Simulation summary

## the aqueous cleavage of the Si-C bond of SiF-CH2 at a corner of the cage Si4(CH2)6, whose other corners bear H (a cluster model of SiC) by acid hydrolysis with H3O⁺, 3 further explicit waters, etchant at 1 mol/L, direct path with no adduct
r2SCAN-D4/SMD//B3LYP-D4 results
remark: this method missed its lab check; probably too high, as the hydronium must stay beside the bond
reactant-complex free energy at 25 °C, referenced to the free reactants: 33.7 kJ/mol
Gibbs energy of the transition state relative to the separated reactants (Si-O forms, Si-C breaks and 4 H transfers, 25 °C): 180.3 kJ/mol
ΔG of the product complex vs. separated reactants (25 °C): -35.8 kJ/mol

## Pbca Hf₀.₅Zr₀.₅O₂ doped with 6.25% Ge on the cation sublattice plus 3.12% uncompensated vacancies on the O sublattice, stress-free, one quasi-random Hf15Zr15Ge2O62 cell
r2SCAN+rVV10 results
cell volume normalized per cation site: 33.41 Å³

## gallium mononitride, substitutional phosphorus on the nitrogen site, in its lowest form at each charge
r2SCAN results
remark: not checked against measurements
algebraically smallest eigenvalue of Pij, the elastic dipole tensor, in the +1 charge state with EF at the valence-band edge (positive if the crystal expands): 14.4 eV
intermediate principal value of the force dipole tensor (elastic dipole, positive for dilation of the crystal) in the +1 charge state, EF at the valence band top: 18.7 eV
maximum eigenvalue of the elastic dipole tensor Pij for q = +1 and EF = E_VBM (positive = expansive): 20.3 eV

## gaseous InMe(CF3), name: methyl(trifluoromethyl)indium
ωB97M-V//ωB97X-D3(BJ) results
In 5p character of the vertically ionized orbital: 35 %
In 5s character of the vertically ionized orbital: 28 %
C 2p character of the vertically ionized orbital: 18 %
C 2s character of the vertically ionized orbital: 5 %
F 2p character of the vertically ionized orbital: 4 %
ionized-orbital character not attributable to occupied free-atom shells (vertical ionization): 8 %

## Cu₂O(100) surface bearing 5.6 bridging OH groups per nm², representing the native oxide of copper, reaction Si(nPr)(OMe)3 → Si(nPr)(OMe)2* + OMe* (Si(nPr)(OMe)3 = trimethoxy(propyl)silane), 1.43 nm² cell, gas at 10 Pa
transition-state theory on r2SCAN+rVV10 results
remark: this method missed its lab check on sticking probabilities; a lower path may exist; with estimated vibrations
log10 of the first-order pre-exponential factor for reaction of the adsorbed species in s⁻¹ at 250 °C: 10.7
common logarithm of the forward reaction rate coefficient (per second, from the adsorbed state) at 250 °C: 0.8

## second intermediate in the aqueous cleavage of the Ge-Ge bond of GeH2F-GeH3 (a cluster model of germanium) by OH⁻, 3 further explicit waters, etchant at 1 mol/L, associative path; at this point: with the bond broken and a new group on the center
B3LYP-D4/C-PCM results
r(Ge–Ge_leaving): 4.309 Å
interatomic distance between Ge and O in the new bond: 1.784 Å
∠(new bond, bond to LG): 45 degrees

## InPd₂Hf₂ (No. 127)
r2SCAN results
remark: not checked against measurements; the lattice has imaginary phonons at 295 K in one or more functionals
open-sheet share of the Fermi surface area: 84 %
relative Fermi surface area of closed hole-like pockets: 16 %

## a shorted capacitor of polar (Pca21) Hf0.5Zr0.5O2 (001) between Ti-ended TiN(111) electrodes, 8 cation planes thick, ordered alloy, rock-salt TiN strained to fit the film, abrupt single-domain model, polarization counted from cubic fluorite, with 1/2 O removed for each outermost cation at its top interface, polarized away from the top interface, at the interface that the polarization points away from
r2SCAN+rVV10 results
remark: not checked against measurements; the film became distorted at an interface
areal density of O(film)–Ti(electrode) contacts: 11.4 per nm²
minimum distance between O in the film and Ti in the electrode: 2.09 Å
mean separation of film O and electrode Ti atoms in contact across the interface: 2.12 Å
areal density of Zr(film)–Ti(electrode) contacts: 13.9 per nm²
minimum distance between Zr in the film and Ti in the electrode: 2.91 Å
mean separation of film Zr and electrode Ti atoms in contact across the interface: 3.39 Å

## β-Si₃N₄(0001) surface with 6.0 NH₂ and 6.0 NH groups per nm², surface N atom (bonded to 3 H and Si; donating an H bond to N, donating an H bond to Se; level with the adsorbate-free surface's top heavy atom) beside reacted H2Se (split into HSe (with no bond to the surface) and H (on N)), coverage 0.67 per nm²
HSE06 ΔSCF on r2SCAN+rVV10 geometries results
remark: its lab check passed, but had no case like this; other products may be lower
BE(N 1s) relative to E_vac of the surface prior to adsorption (single-line experimental calibration): 403.77 eV
binding energy offset of the nitrogen 1s photoemission peak from the substrate's own peak: 3.34 eV

## reaction of HCl with Ti(OH)₃(OTiF₃) in water to give TiF₃Cl and Ti(OH)₄, undissociated molecules at 1 mol/L in pure water, no explicit solvent
DLPNO-CCSD(T)/CBS//B3LYP-D4 plus ωB97M-V/SMD solvation results
remark: checked against only a few measurements
reaction Gibbs energy ΔrG at 25 °C: 20.5 kJ/mol

## a free-standing (011) film of 6 cation layers cut from polar orthorhombic (Pca21) Hf0.5Zr0.5O2, polar axis c, Hf and Zr in alternate planes, bare
one-shot HSE06 on r2SCAN+rVV10 orbitals and geometries results
remark: not checked against measurements
polymorph energy of the bulk from which the slab was cut, measured from the monoclinic (P21/c) bulk: 66.1 meV per cation

## reaction [As(OH)₃] + C₆H₆O₂ ⇌ [As(C₆H₄O₂)(OH)] + 2 H₂O in aqueous solution, ligand, in any protonation state: catecholate
ωB97M-V/SMD//B3LYP-D4 with no outer waters results
remark: not checked against measurements, and ωB97M-V/SMD's mean absolute error on binding constants is 8.1 log units
logarithmic equilibrium constant log K at 25 °C: 1.1
standard Gibbs energy of reaction (ΔrG°) at 25 °C: -6.5 kJ/mol